Computed values

## Mo diffusion along the (11-23)[1-100] symmetric tilt grain boundary in hcp Ru
r2SCAN results
remark: this method missed its lab check; may depend on the cell's width
E$_{m}$ of the Mo interstitial/interstitialcy along [11-2-2]: 1.51 eV